Simulation summary

r2SCAN+rVV10 gives Ag₂F₆Sn (space group #162) a m_h* along the lightest direction of 3.33 m_0, a largest principal effective mass of holes of 7.22 m_0, an energy separation between the VBM and the opposite-spin valence band edge of 0.00 eV and a splitting between the top two valence bands at the VBM of 0.00 eV.
r2SCAN predicts that Sr2CaTi3Si3 (space group P63/mcm) has a largest atomic magnetic moment of 1.41 μ_B, a magnetic polarization J of 0.00 T, an absolute DOS spin polarization at E_F of 0.00 % and an energy change from FM to the most stable non-FM ordering of -43 meV per magnetic atom.
r2SCAN gives the (2-10) surface of HN₅UY₂Zr (space group #1) a surface energy of 0.9 J/m^2.
r2SCAN+rVV10 gives CoLiMgO₃ (space group #12) a volume per atom of 8 Å3/atom.
band alignment (HSE06, as a correction to r2SCAN+rVV10) gives the (0001) surface of GaAlGe2Se2 (space group R3m) (against: TiO2) (remark: from the mean of two unlike faces) a HSE06 conduction band minimum of the most stable surface referenced to the rutile TiO₂ CBM of 1.18 eV, a VBO relative to rutile TiO₂ (HSE06, positive for a VBM below that of the rutile) of -3.28 eV and a HSE06 minimum band offset relative to rutile TiO₂ of -3.28 eV.
r2SCAN predicts that the (11-2) surface of As₂HfO₈Sr (space group #12) has a surface energy of 0.7 J/m^2.
r2SCAN predicts that a neutral Ga vacancy in Li3Sr3MgGa5Al8N16 (space group P1) (Ga-rich) has an E_form of -0.6 eV.
r2SCAN+rVV10 gives Al₁₆In₁₅MoSb₃₂ (space group #111) (remark: the magnetic order is undecided) a net magnetic moment μ of 0.0 Bohr magnetons per atom.
HSE06 gives KMgNaSe₄Sn (space group #13) a calculated E_g (direct) of 1.73 eV.
r2SCAN gives La2Ir5Ga2 (space group R-3m) a bulk modulus B_0 of 185 GPa.
r2SCAN gives Ag₁₅Al₇B₈GdHO₃₂ (space group #1) a volume per atom of 11 Å3/atom.
r2SCAN gives Al₆CsKMg₈N₁₆Si₂Sr₂ (space group #10) a heat of formation of -1.2 eV/atom.
HSE06+D3 predicts that Cs₆Sb₂Se₇ (space group #4) has a heat of formation of -1.1 eV/atom.
r2SCAN gives BaN₉Y₂Zr₆ (space group #12) a shear elastic modulus of 137 GPa and a Young's modulus (Y) of 336 GPa.
r2SCAN predicts that keithconnite (Pd₂₀Te₇) (remark: −0.19 eV on another face) has a r²SCAN adsorption energy of H of -0.59 eV.
r2SCAN, against HSE06's band edges predicts that H in an interstitial position in AcAsBa₂O₈Zr₃ (space group #51) has an E_C − E_D of 0.41 eV, a distance of the deepest charge transition level from the closer band edge of 0.41 eV, an acceptor energy level E_A measured from the top of the valence band of 1.28 eV and a formation energy of H_i⁺ at the VBM of 0.31 eV.
HSE06+D3 predicts that Ga₂GeTe (space group #122) has a heat of formation of -0.2 eV/atom.
r2SCAN gives In₂NZr₄ (space group #141) a heat of formation of -0.8 eV/atom.
r2SCAN predicts that AcGeSn (space group #63) has a volume per atom of 30 Å3/atom.
r2SCAN gives Ba₃O₁₀Ta₃ (space group #63) a surface energy of the most stable facet and termination of 0.55 J/m^2.
r2SCAN predicts that Rh (space group #189) has a density ρ of 12.17 g cm⁻³, an energy relative to competing phases of 76 meV atom⁻¹, a cohesive energy of the solid of 5.36 eV/atom and a density of states at the Fermi level of 1.26 per eV per atom. In the lab, Rh (Fm-3m) shows a cohesive energy of 5.98 eV per atom (heat of sublimation). In the lab, Rh (cubic, Fm-3m) shows a density of 12.5 g/cm³.
r2SCAN gives AlHO₇V₂ (space group #65) a net magnetic moment μ of 0.0 Bohr magnetons per atom.
r2SCAN predicts that AlCo₄Fe₃ (space group #229) has a heat of formation of -0.3 eV/atom.
r2SCAN predicts that GeMgRa (space group #129) has a net magnetic moment μ of 0.0 Bohr magnetons per atom.